At the r²SCAN level, Cu1 Mg1 P2 Y1 [P3m1] shows a Raman shift of the strongest line of 229 cm⁻¹, a percent area of the most intense Raman band of 28, a Raman scattering efficiency of the most intense mode of 4800 ×10⁻⁹ per cm per sr, a spectrally integrated Raman efficiency (all bands) of 17000 ×10⁻⁹ per cm per sr and an average electronic permittivity ε_el of 12.09. Measurements on ZnTe (F-43m) find an electronic permittivity of 7.3 (optical dielectric constant). At the r²SCAN+rVV10 and r²SCAN level, wurtzite ZnTe shows a Raman shift of the strongest line of 182 cm⁻¹, a percent area of the most intense Raman band of 39, a Raman scattering efficiency of the most intense mode of 26 ×10⁻⁹ per cm per sr, a spectrally integrated Raman efficiency (all bands) of 67 ×10⁻⁹ per cm per sr and an average electronic permittivity ε_el of 7.64. According to r²SCAN, In2 Mg1 O6 Sn1 [R3] has a Raman shift of the strongest line of 636 cm⁻¹, a percent area of the most intense Raman band of 20, a Raman scattering efficiency of the most intense mode of 48 ×10⁻⁹ per cm per sr, a spectrally integrated Raman efficiency (all bands) of 240 ×10⁻⁹ per cm per sr and an average electronic permittivity ε_el of 4.02. At the r²SCAN level, Nd3 O7 Ta1 [C2221] shows a Raman shift of the strongest line of 368 cm⁻¹, a percent area of the most intense Raman band of 17, a Raman scattering efficiency of the most intense mode of 110 ×10⁻⁹ per cm per sr, a spectrally integrated Raman efficiency (all bands) of 660 ×10⁻⁹ per cm per sr and an average electronic permittivity ε_el of 4.34. At the r²SCAN level, ordered CdGe0.5Si0.5P2 [I-4] shows a Raman shift of the strongest line of 316 cm⁻¹, a percent area of the most intense Raman band of 21, a Raman scattering efficiency of the most intense mode of 870 ×10⁻⁹ per cm per sr, a spectrally integrated Raman efficiency (all bands) of 4200 ×10⁻⁹ per cm per sr and an average electronic permittivity ε_el of 10.20. According to r²SCAN, ordered Cd0.5Zn0.5Se0.5S0.5 [P3m1] has a Raman shift of the strongest line of 297 cm⁻¹, a percent area of the most intense Raman band of 51, a Raman scattering efficiency of the most intense mode of 61 ×10⁻⁹ per cm per sr, a spectrally integrated Raman efficiency (all bands) of 120 ×10⁻⁹ per cm per sr and an average electronic permittivity ε_el of 5.87. Measurements on Ga2Se3 (phase not stated) find an electronic permittivity of 8.9. According to r²SCAN+rVV10 and r²SCAN, orthorhombic Ga2Se3 has a Raman shift of the strongest line of 143 cm⁻¹, a percent area of the most intense Raman band of 63, a Raman scattering efficiency of the most intense mode of 5100 ×10⁻⁹ per cm per sr, a spectrally integrated Raman efficiency (all bands) of 8100 ×10⁻⁹ per cm per sr and an average electronic permittivity ε_el of 6.97. At the r²SCAN+rVV10 and r²SCAN level, ordered WTe0.5Se1.5 [P3m1] shows a Raman shift of the strongest line of 207 cm⁻¹, a percent area of the most intense Raman band of 58, a Raman scattering efficiency of the most intense mode of 3700 ×10⁻⁹ per cm per sr, a spectrally integrated Raman efficiency (all bands) of 6300 ×10⁻⁹ per cm per sr and an average electronic permittivity ε_el of 12.59. According to r²SCAN, LiGaSiO4 [Pna21] has a Raman shift of the strongest line of 542 cm⁻¹, a percent area of the most intense Raman band of 17, a Raman scattering efficiency of the most intense mode of 22 ×10⁻⁹ per cm per sr, a spectrally integrated Raman efficiency (all bands) of 120 ×10⁻⁹ per cm per sr and an average electronic permittivity ε_el of 2.64. According to r²SCAN, Ca1 F6 Pd1 [R-3] has a Raman shift of the strongest line of 593 cm⁻¹, a percent area of the most intense Raman band of 40, a Raman scattering efficiency of the most intense mode of 230 ×10⁻⁹ per cm per sr, a spectrally integrated Raman efficiency (all bands) of 580 ×10⁻⁹ per cm per sr and an average electronic permittivity ε_el of 2.58. According to r²SCAN+rVV10 and r²SCAN, Br6 Ca1 Rb4 [R-3c] has a Raman shift of the strongest line of 132 cm⁻¹, a percent area of the most intense Raman band of 44, a Raman scattering efficiency of the most intense mode of 19 ×10⁻⁹ per cm per sr, a spectrally integrated Raman efficiency (all bands) of 44 ×10⁻⁹ per cm per sr and an average electronic permittivity ε_el of 2.65. According to r²SCAN, BaNb2F12 [P1] has a Raman shift of the strongest line of 670 cm⁻¹, a percent area of the most intense Raman band of 10, a Raman scattering efficiency of the most intense mode of 14 ×10⁻⁹ per cm per sr, a spectrally integrated Raman efficiency (all bands) of 140 ×10⁻⁹ per cm per sr and an average electronic permittivity ε_el of 2.20. According to r²SCAN, Li10B14O25Cl2 [F23] has a Raman shift of the strongest line of 609 cm⁻¹, a percent area of the most intense Raman band of 30, a Raman scattering efficiency of the most intense mode of 13 ×10⁻⁹ per cm per sr, a spectrally integrated Raman efficiency (all bands) of 43 ×10⁻⁹ per cm per sr and an average electronic permittivity ε_el of 2.69. At the r²SCAN level, C1 Cd1 F1 O3 Rb1 [P-6c2] shows a Raman shift of the strongest line of 281 cm⁻¹, a percent area of the most intense Raman band of 44, a Raman scattering efficiency of the most intense mode of 65 ×10⁻⁹ per cm per sr, a spectrally integrated Raman efficiency (all bands) of 150 ×10⁻⁹ per cm per sr and an average electronic permittivity ε_el of 2.56. At the r²SCAN+rVV10 and r²SCAN level, Ca1 Ge1 Se2 [Pm] shows a Raman shift of the strongest line of 79 cm⁻¹, a percent area of the most intense Raman band of 54, a Raman scattering efficiency of the most intense mode of 94000 ×10⁻⁹ per cm per sr, a spectrally integrated Raman efficiency (all bands) of 170000 ×10⁻⁹ per cm per sr and an average electronic permittivity ε_el of 10.77. According to r²SCAN, Ge3 S4 Sr1 [Pm] has a Raman shift of the strongest line of 60 cm⁻¹, a percent area of the most intense Raman band of 30, a Raman scattering efficiency of the most intense mode of 17000 ×10⁻⁹ per cm per sr, a spectrally integrated Raman efficiency (all bands) of 55000 ×10⁻⁹ per cm per sr and an average electronic permittivity ε_el of 9.72.